Simulation summary

Q: What does DFT (PBEsol) give for rhombohedral Ga3 Mn1 Ru4 [R-3m, no. 166] (remark: not the ground state)?
A: The theoretical band gap is 0.0 eV.

Q: What does HSE06 hybrid DFT give for orthorhombic Cd2SnO4 (+1.2% biaxial strain in the (100) plane)?
A: The longest Cd bond length in the first coordination shell is 2.508 Å and the (100) out-of-plane strain is -0.979 %.

Q: What does optB88-vdW give for orthorhombic Au2 Bi1 Cs4 P1 [Amm2, no. 38]?
A: The average volume per atom is 41 Å3/atom.

Task: estimate the HSE06 hybrid DFT result for monoclinic Nb2 O6 Sr1 [C2/m, no. 12].
Answer: bulk modulus 97 GPa

Q: What does r2SCAN+SOC give for hexagonal Al1 C2 Mo4 Sn1 [P-6m2, no. 187] (on the lattice of Nb4AlSnC2)?
A: The electronic DOS in a window of about ±0.2 eV centered on the Fermi energy is 0.722 states/eV per atom.

Task: estimate the Stillinger-Weber (force field) result for rhombohedral ordered Hg0.25Zn0.75S0.75Se0.25 [R3m, no. 160] (remark: without LO-TO splitting).
Answer: highest optical phonon frequency at Γ 456 cm⁻¹

Task: estimate the DFT (PBEsol) result for rhombohedral As1 S1 Sn2 [R-3m, no. 166].
Answer: electronic DOS in a window of about ±0.2 eV centered on the Fermi energy 0.525 states/eV per atom and ⟨vF⟩ 6.749 10⁵ m/s

Task: estimate the HSE06 hybrid DFT result for tetragonal Ba1 Sr2 Y1 [P4/mmm, no. 123].
Answer: formation energy 0.2 eV atom⁻¹

Task: estimate the r2SCAN+D3(BJ) result for rhombohedral Hf1 Se2 [R-3m, no. 166] (at 2 GPa).
Answer: lattice parameter a 3.711 Å, unit-cell parameter c 18.36 Å, mass density 7.654 g cm⁻³, average distance from each atom to its closest neighbor 2.649 Å, distance from hafnium to the closest atom in its first coordination shell 2.649 Å and longest Hf bond length in the first coordination shell 2.649 Å
In the lab, Hf1 Se2 (P-3m1) at ambient pressure shows a density of 7.46 g/cm³.

Task: estimate the HSE06 hybrid DFT result for rhombohedral Cd2 Nb1 O6 Y1 [R3, no. 146].
Answer: theoretical Eg (direct) 4.178 eV

Task: estimate the DFT (PBEsol) result for cubic Co4 Rh1 Zr1 [F-43m, no. 216].
Answer: electronic DOS in a window of about ±0.2 eV centered on the Fermi energy 1.271 states/eV per atom, spin polarisation in the vicinity of the Fermi level -67.18 %, GH 88.50 GPa, Young's modulus (Voigt–Reuss–Hill average) 234.1 GPa, elastic modulus C11 329.9 GPa and elastic modulus C12 164.9 GPa

Q: What does r2SCAN meta-GGA give for trigonal Li2 Na1 Sb2 Y1 [P-3m1, no. 164]?
A: The average volume per atom is 23 Å3/atom.

Task: estimate the HSE06 hybrid DFT result for FeSi-type ReSi (remark: without LO-TO splitting).
Answer: highest optical phonon frequency at Γ 452 cm⁻¹

Q: What does MACE-MPA-0 (machine-learned potential) give for monoclinic Hf1 O4 Sn1 [C2/c, no. 15]?
A: The formation energy is -2.7 eV atom⁻¹.

Q: What does HSE06 hybrid DFT give for rhombohedral B2 Cd1 O6 Pb1 [R-3, no. 148]?
A: The theoretical band gap is 2.8 eV.

Q: What does DFT-LDA give for tetragonal Ni2 Si3 Ta1 [P-4m2, no. 115]?
A: The frequency of the lowest Γ-point optical mode (negative values denote imaginary frequencies) is 148.0 cm⁻¹.